We ran HSE06 on Mn on Si's site in beta-Si3N4 in P63/m (in its lowest form at each charge) (remark: the supercell may bias an open shell's anisotropy; not checked against measurements) and found that its lowest diagonal component of the elastic dipole tensor in its principal axes, for charge state -2 and a Fermi level at the valence band edge (positive if it swells the crystal) is 13.9 eV, its elastic dipole P_mid (intermediate eigenvalue, positive for outward expansion of the crystal), charge -2, EF = VBM is 20.8 eV and its largest eigenvalue of the defect force-dipole tensor at charge -2, with the Fermi level at the valence band edge (positive when the defect expands the lattice) is 22.3 eV. When Tc on In's site in bixbyite In2O3 in Ia-3 (in its lowest form at each charge) is calculated with HSE06 (remark: the supercell may bias an open shell's anisotropy; not checked against measurements), the lowest diagonal component of the elastic dipole tensor in its principal axes, for charge state +3 and a Fermi level at the valence band edge (positive if it swells the crystal) is 0.2 eV, the elastic dipole P_mid (intermediate eigenvalue, positive for outward expansion of the crystal), charge +3, EF = VBM is 1.3 eV and the largest eigenvalue of the defect force-dipole tensor at charge +3, with the Fermi level at the valence band edge (positive when the defect expands the lattice) is 2.5 eV. We ran HSE06 on a B-vacancy complex (V_C–B_C) in C in Fd3̄m, cubic (in the lowest-lying minimum on its diffusion path) (remark: the same calculation in r2SCAN missed its lab check) and found that its lowest diagonal component of the elastic dipole tensor in its principal axes, for charge state -1 and a Fermi level at the valence band edge (positive if it swells the crystal) is -8.6 eV, its elastic dipole P_mid (intermediate eigenvalue, positive for outward expansion of the crystal), charge -1, EF = VBM is 9.4 eV and its largest eigenvalue of the defect force-dipole tensor at charge -1, with the Fermi level at the valence band edge (positive when the defect expands the lattice) is 9.4 eV. When a Ni substitutional on Y (Ni_Y) in cubic O₃Y₂ in Ia3̄, cubic (global-minimum configuration found for each charge state) is calculated with r2SCAN (remark: the supercell may bias an open shell's anisotropy; not checked against measurements), the lowest eigenvalue of the elastic dipole tensor in charge state 0 (positive for lattice expansion) is -17.3 eV, the second-largest principal component of the elastic dipole tensor for charge state 0 (positive if the defect expands the lattice) is -11.2 eV and the highest principal component of the elastic dipole tensor, P_max (charge state 0, positive for expansion of the host) is -9.1 eV. When As on Si's site next to a vacancy of C in 4H-SiC in P63mc (in its lowest form at each charge) is calculated with HSE06 (remark: not checked against measurements), the lowest diagonal component of the elastic dipole tensor in its principal axes, for charge state +1 and a Fermi level at the valence band edge (positive if it swells the crystal) is -5.0 eV, the elastic dipole P_mid (intermediate eigenvalue, positive for outward expansion of the crystal), charge +1, EF = VBM is -5.0 eV and the largest eigenvalue of the defect force-dipole tensor at charge +1, with the Fermi level at the valence band edge (positive when the defect expands the lattice) is 14.7 eV. When a vacancy–Si defect pair (V_Zn–Si_Zn) in OZn (global-minimum configuration found for each charge state) is calculated with DD-r2SCAN (remark: not checked against measurements), the lowest diagonal component of the elastic dipole tensor in its principal axes, for charge state +2 and a Fermi level at the valence band edge (positive if it swells the crystal) is 2.0 eV, the elastic dipole P_mid (intermediate eigenvalue, positive for outward expansion of the crystal), charge +2, EF = VBM is 3.8 eV and the largest eigenvalue of the defect force-dipole tensor at charge +2, with the Fermi level at the valence band edge (positive when the defect expands the lattice) is 5.8 eV. We ran RPBE on In on Ti's site next to a vacancy of Ti in rock-salt TiN in Fm-3m (in the lowest form on its migration path) (remark: a rival form or path lies close; not checked against measurements) and found that its lowest principal elastic dipole moment (positive sign: defect expands the lattice) is 6.1 eV, its intermediate eigenvalue of the elastic dipole tensor (positive for lattice expansion) is 6.3 eV and its P1 (elastic dipole principal values ordered P1 ≥ P2 ≥ P3, positive for dilatation of the crystal) is 9.1 eV. When In on Ga's site in InGaZnO4 in P2/m (with its cations ordered, in its lowest form at each charge) is calculated with DD-r2SCAN (remark: not checked against measurements), the lowest eigenvalue of the elastic dipole tensor in charge state 0 (positive for lattice expansion) is 9.0 eV, the second-largest principal component of the elastic dipole tensor for charge state 0 (positive if the defect expands the lattice) is 10.6 eV and the highest principal component of the elastic dipole tensor, P_max (charge state 0, positive for expansion of the host) is 10.8 eV. When a Ga substitutional on Ti (Ga_Ti) in C54 Si₂Ti is calculated with PBEsol (remark: not checked against measurements), the lowest principal elastic dipole moment (positive sign: defect expands the lattice) is -0.5 eV, the intermediate eigenvalue of the elastic dipole tensor (positive for lattice expansion) is 2.7 eV and the P1 (elastic dipole principal values ordered P1 ≥ P2 ≥ P3, positive for dilatation of the crystal) is 7.2 eV. When an O–Ti defect pair (Oᵢ–Ti_Ga) in beta-Ga₂O₃ (global-minimum configuration found for each charge state) is calculated with r2SCAN (remark: not checked against measurements), the lowest diagonal component of the elastic dipole tensor in its principal axes, for charge state -1 and a Fermi level at the valence band edge (positive if it swells the crystal) is 10.1 eV, the elastic dipole P_mid (intermediate eigenvalue, positive for outward expansion of the crystal), charge -1, EF = VBM is 16.9 eV and the largest eigenvalue of the defect force-dipole tensor at charge -1, with the Fermi level at the valence band edge (positive when the defect expands the lattice) is 16.9 eV. When interstitial Fe in HfO2 in Pca21 (in the lowest form on its migration path) is calculated with PBEsol (remark: a rival form or path lies close; the supercell may bias an open shell's anisotropy; not checked against measurements), the lowest diagonal component of the elastic dipole tensor in its principal axes, for charge state +3 and a Fermi level at the valence band edge (positive if it swells the crystal) is 11.5 eV, the elastic dipole P_mid (intermediate eigenvalue, positive for outward expansion of the crystal), charge +3, EF = VBM is 14.3 eV and the largest eigenvalue of the defect force-dipole tensor at charge +3, with the Fermi level at the valence band edge (positive when the defect expands the lattice) is 32.7 eV. We ran HSE06 on an O–Li defect pair (O_N–Li_Al) in AlN (global-minimum configuration found for each charge state) (remark: not checked against measurements) and found that its lowest eigenvalue of the elastic dipole tensor in charge state 0 (positive for lattice expansion) is -1.1 eV, its second-largest principal component of the elastic dipole tensor for charge state 0 (positive if the defect expands the lattice) is 3.8 eV and its highest principal component of the elastic dipole tensor, P_max (charge state 0, positive for expansion of the host) is 5.0 eV. We ran r2SCAN on Li at an interstitial site (Liᵢ) in GaN (in the lowest-lying minimum on its diffusion path) (remark: not checked against measurements) and found that its lowest diagonal component of the elastic dipole tensor in its principal axes, for charge state +1 and a Fermi level at the valence band edge (positive if it swells the crystal) is 4.2 eV, its elastic dipole P_mid (intermediate eigenvalue, positive for outward expansion of the crystal), charge +1, EF = VBM is 7.6 eV and its largest eigenvalue of the defect force-dipole tensor at charge +1, with the Fermi level at the valence band edge (positive when the defect expands the lattice) is 7.6 eV. When a substitutional Pt impurity (Pt_Si) in Si (global-minimum configuration found for each charge state) is calculated with DD-r2SCAN (remark: the spin is unsure), the lowest eigenvalue of the elastic dipole tensor in charge state 0 (positive for lattice expansion) is -6.2 eV, the second-largest principal component of the elastic dipole tensor for charge state 0 (positive if the defect expands the lattice) is -5.9 eV and the highest principal component of the elastic dipole tensor, P_max (charge state 0, positive for expansion of the host) is 8.3 eV. When a Sn substitutional on Hf (Sn_Hf) in hafnon (HfO₄Si) (global-minimum configuration found for each charge state) is calculated with HSEsol (remark: not checked against measurements), the lowest diagonal component of the elastic dipole tensor in its principal axes, for charge state -2 and a Fermi level at the valence band edge (positive if it swells the crystal) is 26.8 eV, the elastic dipole P_mid (intermediate eigenvalue, positive for outward expansion of the crystal), charge -2, EF = VBM is 26.8 eV and the largest eigenvalue of the defect force-dipole tensor at charge -2, with the Fermi level at the valence band edge (positive when the defect expands the lattice) is 29.1 eV. When a Mg–F defect pair (Mg_Al–F_O) in alpha-Al₂O₃ (global-minimum configuration found for each charge state) is calculated with DD-r2SCAN (remark: not checked against measurements), the lowest eigenvalue of the elastic dipole tensor in charge state 0 (positive for lattice expansion) is 5.8 eV, the second-largest principal component of the elastic dipole tensor for charge state 0 (positive if the defect expands the lattice) is 7.3 eV and the highest principal component of the elastic dipole tensor, P_max (charge state 0, positive for expansion of the host) is 10.5 eV. When C at an interstitial site (Cᵢ) in alpha-quartz GeO₂ in P3₁21, trigonal (in the lowest-lying minimum on its diffusion path) is calculated with HSE06 (remark: a rival form or path lies close; not checked against measurements), the lowest eigenvalue of the elastic dipole tensor in charge state 0 (positive for lattice expansion) is 0.6 eV, the second-largest principal component of the elastic dipole tensor for charge state 0 (positive if the defect expands the lattice) is 4.9 eV and the highest principal component of the elastic dipole tensor, P_max (charge state 0, positive for expansion of the host) is 7.4 eV. When a H–Si defect pair (Hᵢ–Si_In) in CuAu-I ordered In₀.₅Ga₀.₅As (atomically ordered alloy, global-minimum geometry for each charge state q) is calculated with r2SCAN (remark: not checked against measurements), the lowest eigenvalue of the elastic dipole tensor in charge state 0 (positive for lattice expansion) is -5.0 eV, the second-largest principal component of the elastic dipole tensor for charge state 0 (positive if the defect expands the lattice) is -5.0 eV and the highest principal component of the elastic dipole tensor, P_max (charge state 0, positive for expansion of the host) is -4.2 eV. We ran HSE06 on a N–N defect pair (N_O–N_O) in A-type La₂O₃ (global-minimum configuration found for each charge state) (remark: the supercell may bias an open shell's anisotropy; not checked against measurements) and found that its lowest diagonal component of the elastic dipole tensor in its principal axes, for charge state +3 and a Fermi level at the valence band edge (positive if it swells the crystal) is 6.3 eV, its elastic dipole P_mid (intermediate eigenvalue, positive for outward expansion of the crystal), charge +3, EF = VBM is 7.3 eV and its largest eigenvalue of the defect force-dipole tensor at charge +3, with the Fermi level at the valence band edge (positive when the defect expands the lattice) is 16.3 eV. We ran r2SCAN on H at an interstitial site (Hᵢ) in zircon (O₄SiZr) (global-minimum configuration found for each charge state) (remark: not checked against measurements) and found that its lowest diagonal component of the elastic dipole tensor in its principal axes, for charge state +1 and a Fermi level at the valence band edge (positive if it swells the crystal) is -0.3 eV, its elastic dipole P_mid (intermediate eigenvalue, positive for outward expansion of the crystal), charge +1, EF = VBM is 2.2 eV and its largest eigenvalue of the defect force-dipole tensor at charge +1, with the Fermi level at the valence band edge (positive when the defect expands the lattice) is 5.9 eV. We ran DD-r2SCAN on a Si–F defect pair (Si_Hf–F_O) in ordered Hf₀.₅Zr₀.₅O₂ in Pc, monoclinic (atomically ordered alloy, global-minimum geometry for each charge state q) (remark: not checked against measurements) and found that its lowest diagonal component of the elastic dipole tensor in its principal axes, for charge state -1 and a Fermi level at the valence band edge (positive if it swells the crystal) is 1.2 eV, its elastic dipole P_mid (intermediate eigenvalue, positive for outward expansion of the crystal), charge -1, EF = VBM is 13.5 eV and its largest eigenvalue of the defect force-dipole tensor at charge -1, with the Fermi level at the valence band edge (positive when the defect expands the lattice) is 16.4 eV. When an O–As defect pair (O_As–As_Ga) in AsGa (global-minimum configuration found for each charge state) is calculated with DD-r2SCAN, the lowest diagonal component of the elastic dipole tensor in its principal axes, for charge state -1 and a Fermi level at the valence band edge (positive if it swells the crystal) is -14.8 eV, the elastic dipole P_mid (intermediate eigenvalue, positive for outward expansion of the crystal), charge -1, EF = VBM is -6.5 eV and the largest eigenvalue of the defect force-dipole tensor at charge -1, with the Fermi level at the valence band edge (positive when the defect expands the lattice) is 2.1 eV. We ran HSE06 on a Ti substitutional on Sn (Ti_Sn) in cassiterite (O₂Sn) (global-minimum configuration found for each charge state) (remark: the supercell may bias an open shell's anisotropy; not checked against measurements) and found that its lowest diagonal component of the elastic dipole tensor in its principal axes, for charge state +1 and a Fermi level at the valence band edge (positive if it swells the crystal) is -9.1 eV, its elastic dipole P_mid (intermediate eigenvalue, positive for outward expansion of the crystal), charge +1, EF = VBM is -6.2 eV and its largest eigenvalue of the defect force-dipole tensor at charge +1, with the Fermi level at the valence band edge (positive when the defect expands the lattice) is 0.7 eV. When F on O's site next to Mg on Ti's site in anatase TiO2 in I41/amd (in its lowest form at each charge) is calculated with HSE06 (remark: not checked against measurements), the lowest diagonal component of the elastic dipole tensor in its principal axes, for charge state -1 and a Fermi level at the valence band edge (positive if it swells the crystal) is 2.8 eV, the elastic dipole P_mid (intermediate eigenvalue, positive for outward expansion of the crystal), charge -1, EF = VBM is 7.2 eV and the largest eigenvalue of the defect force-dipole tensor at charge -1, with the Fermi level at the valence band edge (positive when the defect expands the lattice) is 10.7 eV.